InSbTe3, freestanding sheet, isotropic in-plane strain of +2%
functional: PBEsol
E_strain: 5.559 meV/atom
average in-plane stress (tensile positive): 1.387 N/m

Ge3Si5 [P3m1], -2% biaxial strain in the (0001) plane
functional: MACE-MPA-0 (machine-learned potential)
E_strain: 10.63 meV/atom
⟨σ∥⟩ (tension positive): -4.058 GPa